Simulation summary

1. Ge4 S3 Se1 (P-1), As_Ge, ordered alloy, Wyckoff 2i, site coordination 2 S + 1 Se, d_avg = 2.47 Å: DFT-HSE06 distance from the As atom to its nearest neighbour, S (charge +1) 2.28 Å, displacement of the As atom from the lattice site (charge +1) 0.20 Å, distance from the As atom to its nearest neighbour, S (charge -1) 2.31 Å, displacement of the As atom from the lattice site (charge -1) 0.82 Å